Calculated properties

compound, case, theory, remark, result
O vacancy (V_O) in an MIM stack of amorphous ZrO2 with Pt(111) electrodes, "interface 1, 2.1 Å from the electrode's outermost plane, site bonded to 1 Pt and 3 Zr, 9.9×10¹³ /cm²", r²SCAN, one site in one model, defect-to-electrode electron transfer (Bader charge analysis) 0.90; shortest cross-vacancy Zr-Zr distance 3.54 Å
β-Si3N4(0001) surface terminated with 6.0 Si-H and 6.0 NH groups per nm², "reaction Si-H* + BuSH → Si-SBu* + H2 (BuSH = butanethiol), 1.50 nm² supercell, gas pressure 10 Pa", transition-state theory on ωB97M-V//r2SCAN+rVV10, not checked against measurements, log10 of the first-order rate constant for desorption of the gaseous product in s⁻¹ at 250 °C 12.7
the first intermediate in the aqueous cleavage of the Si-O bond of SiF3-OSi(OSiH3)3 (a cluster model of SiO2) by HF with H3O⁺, "3 further explicit waters, etchant at 1 mol/L, its parts already together, associative path; at this point: adduct", B3LYP-D4/C-PCM, -, interatomic distance r(Si-O) for the bond to the departing group 1.650 Å
a-GaZnO (Ga:Zn = 1:1), "Zn atom (bonded to 5 O; 3.38 Å from the defect) at interstitial H (charge -1; as a hydroxyl; nearest metals Ga at 2.4 Å, Ga at 2.5 Å, Zn at 2.5 Å, Ga at 2.7 Å and Ga at 2.9 Å)", r²SCAN, "such values missed their lab check; a learned potential made the glass; metals trap two of the electrons, and in HSE06 such forms are almost never as stable as charge +1; includes a lasting rearrangement of the glass", C_Q(⁶⁷Zn) -12.3 MHz; asymmetry parameter η of the electric field gradient tensor 0.53
a-InGaO (In:Ga = 2:1), "O atom (bonded to 2 In and 2 Ga; 3.59 Å from the defect) at an O vacancy holding one H (charge +1; as H on metal; the missing O was bonded to 3 In and 1 Ga; nearest metals In at 2.1 Å, Ga at 2.1 Å, In at 2.4 Å, In at 2.6 Å and In at 3.3 Å)", r²SCAN, "not checked against measurements; a learned potential made the glass; without the cell's charged background, about 0.2 eV higher per unit of positive charge; with the core hole its sign may differ", "ΔEB(O 1s, initial state) with respect to the pristine-film O average 0.42 eV; O 1s binding energy shift in the initial-state approximation, relative to the same atom without the defect -0.07 eV"
Lu/Nb co-doped tetragonal ZrO2 (P42/nmc) with 3.12% Lu and 3.12% Nb on the cation sites, "zero external stress, random alloy modelled by one Zr30LuNbO64 SQS", PBEsol, not checked against measurements, calculated electronic band gap (counting any defect levels) 3.30 eV
CuAu-type In0.5Ga0.5As, "beryllium interstitial migration, an ordered alloy, path: the lowest for long-range travel within one plane, charge +2", r²SCAN, a rival form or path lies close; not checked against measurements, "activation energy for migration under hydrostatic strain, volume change -1.5% 0.969 eV; activation energy for migration under hydrostatic strain, volume change +1.5% 0.952 eV; diffusion barrier at -2% equibiaxial strain in the (001) plane 0.964 eV; lowest migration barrier over all orientations with uniaxial stress along tetragonal [100] giving -1% strain 0.953 eV; lowest migration barrier over all orientations with uniaxial stress along tetragonal [100] giving +1% strain 0.939 eV"
sapphire (Al2O3), "C_{O}–N_{O} complex, charge +1, spin 1, about C1 symmetry, nucleus: Al with 5 O at 1.84 to 2.00 Å and 1 C at 2.14 Å, 2.14 Å from the atom with the most spin", DD-PBE0 on HSE06 geometries, the ground state is unsure, atomic spin population (Voronoi partitioning) 0.078 electrons